First-principles data

r²SCAN with HSE06 band edges gives interstitial V in tetragonal LaVO4 (space group I41/amd) a unpaired electrons (charge +5) of 0.00, a unpaired electrons (charge +4) of 1, a unpaired electrons (charge +2) of 3, a unpaired electrons (charge +1) of 0.00 and a unpaired electrons (charge 0) of 1. r²SCAN with HSE06 band edges gives a Ni_Ga center in Ga2AlN3 (space group Imm2, #44) a unpaired electrons (charge +2) of 1, a unpaired electrons (charge +1) of 2, a unpaired electrons (charge 0) of 3 and a unpaired electrons (charge -1) of 2. r²SCAN with HSE06 band edges gives B on Li's site in ferroelectric LiNbO3 (space group R3c) (remark: further charges may be stable) a unpaired electrons (charge +2) of 0.00 and a unpaired electrons (charge +1) of 1. r²SCAN with HSE06 band edges gives an Al_Si center in TiSi2O6 (space group C2/c, #15) (remark: further charges may be stable) a unpaired electrons (charge 0) of 1 and a unpaired electrons (charge -1) of 0.00.